Task: estimate the r2SCAN result for Cs1 K1 O1 (C2/m) (remark: doubtful: it relaxed to a cell whose proportions differ from the given one's by over 8%).
Answer: formation energy -1.10 eV/atom

Task: estimate the r2SCAN result for Ag1 Au1 Ga6 Ti8 (I4/mmm).
Answer: formation energy -0.45 eV/atom

Task: estimate the SevenNet-l3i5 (machine-learned potential) result for Be2 Cd1 Se3 (Cc).
Answer: formation energy -0.72 eV/atom

Task: estimate the vdW-DF3-opt2 result for CsBaTeF (P4/nmm).
Answer: formation energy -2.21 eV/atom

Task: estimate the PET-OMat-S (machine-learned potential) result for Al5 Ni1 Pt4 (Cmmm).
Answer: formation energy -0.88 eV/atom

Q: What does HSE06 give for Fe1 Pt1 Sb2 Zr2 (I-42d)?
A: The formation energy is -0.77 eV/atom.

Task: estimate the SOGGA result for Ag1 Au3 Ti4 Zn8 (I4/mmm) (remark: doubtful: it includes the strain energy of another functional's geometry).
Answer: formation energy -0.19 eV/atom

Q: What does BLYP give for MoWNi4Si6 (Pm)?
A: The formation energy is -0.24 eV/atom.

Q: What does PBEsol give for Mg3 Mo1 N4 (C2/m)?
A: The formation energy is -0.85 eV/atom.

Q: What does MACE-MPA-0 (machine-learned potential) give for Al4 Co2 Pt1 Ru1 (R-3m)?
A: The formation energy is -0.71 eV/atom.

Task: estimate the HSE06 result for Au1 Ba1 Mg1 Zn1 (R3m) (remark: doubtful: it includes the strain energy of another functional's geometry).
Answer: formation energy -0.43 eV/atom

Task: estimate the BEEF-vdW result for Co1 Fe1 Ga1 (I4mm) (remark: doubtful: it includes the strain energy of another functional's geometry).
Answer: formation energy -0.09 eV/atom

Q: What does HSE06 give for Cu4 Hf1 Y1 (P4/mmm)?
A: The formation energy is -0.14 eV/atom.

Q: What does WC give for Cd3 S1 Se1 Te1 (Imm2) (remark: doubtful: it includes the strain energy of another functional's geometry)?
A: The formation energy is -0.50 eV/atom.

Task: estimate the vdW-DF-C09 result for Co3 Ni1 (R-3m) (remark: doubtful: it includes the strain energy of another functional's geometry).
Answer: formation energy 0.01 eV/atom

When FeSi2 (Cmce) is measured, the formation enthalpy is -0.28042 eV/atom.
Task: estimate the SevenNet-0 (machine-learned potential) result for beta-iron disilicide.
Answer: formation energy -0.49 eV/atom

Task: estimate the PBEsol result for inverse Heusler Fe$_2$CoAl.
Answer: formation energy -0.26 eV/atom

Task: estimate the optB86b-vdW result for La2 O5 Sn1 (Pbam) (remark: doubtful: it includes the strain energy of another functional's geometry).
Answer: formation energy -3.04 eV/atom

Task: estimate the r2SCAN result for Ti6WAl5 (Cmmm).
Answer: formation energy -0.36 eV/atom

Q: What does PBEsol give for Pd1 Pt2 Sr6 (P-31m)?
A: The formation energy is -0.51 eV/atom.

Task: estimate the TM result for Cu1 Si1 Y1 (P-6m2) (remark: doubtful: it includes the strain energy of another functional's geometry).
Answer: formation energy -0.69 eV/atom

Task: estimate the SevenNet-0 (machine-learned potential) result for Al5 Co2 Cu2 Ir1 (C2/m).
Answer: formation energy -0.46 eV/atom

Q: What does MACE-MPA-0 (machine-learned potential) give for Si4 Ti3 Zr2 (P2$_1$/c)?
A: The formation energy is -0.93 eV/atom.

Q: What does optB88-vdW give for S4 Se2 Ti1 Zr2 (Cm) (remark: doubtful: it includes the strain energy of another functional's geometry)?
A: The formation energy is -1.62 eV/atom.

Task: estimate the HSE06 result for Ir1 Sr2 (Fm-3m) (remark: doubtful: it includes the strain energy of another functional's geometry).
Answer: formation energy -0.03 eV/atom

Task: estimate the PBEsol result for tetragonal Heusler Rh$_2$CoSb.
Answer: formation energy -0.18 eV/atom

Q: What does HSE06 give for Nb4 S3 Se3 (Pm)?
A: The formation energy is -1.11 eV/atom.

Task: estimate the HSE06 result for Mg1 S1 Se1 Te4 Zn5 (Pm).
Answer: formation energy -0.75 eV/atom

Task: estimate the TM result for C1 Ga1 V2 (R3m) (remark: doubtful: it includes the strain energy of another functional's geometry).
Answer: formation energy -0.61 eV/atom

Task: estimate the r2SCAN result for C5 Mo1 Si2 Ta2 (P3m1).
Answer: formation energy 0.07 eV/atom

Task: estimate the r2SCAN result for Cd6SSe5 (Cmmm).
Answer: formation energy -0.67 eV/atom

Task: estimate the r²SCAN+rVV10 result for Po1 Tl2 (P3).
Answer: formation energy -0.23 eV/atom